Computed values

1. GeSi₆C in No. 25, neutral Si vacancy (site 4 of 6), 32-atom simulation cell: DFT-HSE06 density of states within about 0.4 eV of the Fermi level 0.063 states/eV per atom
2. TiMo₃S₅Se₃ in No. 8, neutral Se antisite on the S site (site 2 of 5), 24-atom simulation cell: DFT (LDA) density of states within about 0.4 eV of the Fermi level 0.322 states/eV per atom
3. Ru2GeSn in P4/mmm, neutral Ge vacancy, 32-atom cell: DFT-PBEsol density of states within about 0.4 eV of the Fermi level 0.408 states/eV per atom
4. Y₃PdZn₂ in No. 123, neutral interstitial N, 24-atom simulation cell: DFT-HSE06 density of states within about 0.4 eV of the Fermi level 0.510 states/eV per atom
5. Hf₃BSe₃ in No. 11, neutral B antisite on the Se site (5-fold site), 28-atom simulation cell: DFT (LDA) (remark: doubtful: the average over energy may be far from the value at the Fermi level itself, and can even change the other way) density of states within about 0.4 eV of the Fermi level 0.267 states/eV per atom
6. Ti₅In₂ in No. 12, Cd-on-In substitution, site fraction 1/8: DFT-HSE06 density of states within about 0.4 eV of the Fermi level 0.668 states/eV per atom
7. TiMo₅PtAl in No. 25, neutral Al antisite on the Ti site, 32-atom simulation cell: DFT-r2SCAN density of states within about 0.4 eV of the Fermi level 0.834 states/eV per atom
8. Nb₆PtAl in No. 200, Zn-on-Al substitution, site fraction 1/4: DFT-r2SCAN density of states within about 0.4 eV of the Fermi level 1.102 states/eV per atom
9. LaNiO₃ in No. 74: BEEF-vdW density of states within about 0.4 eV of the Fermi level 0.310 states/eV per atom, spin polarisation near the Fermi level -14.33 %, largest spin moment on one atom 0.374 μB
10. Pt₄S₄Se₃Te in No. 156, neutral interstitial H, 36-atom simulation cell: DFT-HSE06 density of states within about 0.4 eV of the Fermi level 0.181 states/eV per atom
11. TiPd₄ in No. 87, neutral Ti antisite on the Pd site, 30-atom simulation cell: HISS density of states within about 0.4 eV of the Fermi level 0.545 states/eV per atom
12. MgZrPd in No. 157, neutral Mg antisite on the Pd site (6-fold site), 27-atom simulation cell: DFT-HSE06 (remark: doubtful: the average over energy may be far from the value at the Fermi level itself, and can even change the other way) density of states within about 0.4 eV of the Fermi level 0.652 states/eV per atom
13. Ti₁₀Zn₈AlGa in No. 139: DFT-PBEsol density of states within about 0.4 eV of the Fermi level 0.952 states/eV per atom, shear modulus (Hill average) 48.14 GPa, Young's modulus (Hill average) 127.8 GPa, highest zone-centre vibration of the computed cell 332.6 cm⁻¹, energy of mixing from Ti5Zn4Al and Ti5Zn4Ga in the P4/mmm structure -0.536 meV/atom, Poisson's ratio (Hill average) 0.327
14. SnSi₃CGe₃ in No. 25, Al-on-Si substitution (next to 2 C), 16.7% Al-doped: DFT (LDA) density of states within about 0.4 eV of the Fermi level 0.163 states/eV per atom
15. Sc3Te4 in Cmmm: MS-PBEl density of states within about 0.4 eV of the Fermi level 0.388 states/eV per atom
16. WMoRuNi in No. 47, neutral Ni antisite on the W site, 32-atom simulation cell: N12 density of states within about 0.4 eV of the Fermi level 0.759 states/eV per atom